DFT results

* bare Pt(111), reaction RuCp2 → Ru(C5H5)* + C5H5* (dissociative adsorption), 1.07 nm² cell: rev-vdW-DF2//r2SCAN+rVV10 (remark: r2SCAN+rVV10 missed its lab check on barriers; a higher saddle may lie on the way; its electronic state is in doubt; the saddle covers only a later part of the step; the saddle covers only part of the step) Ea,rev 0.85 eV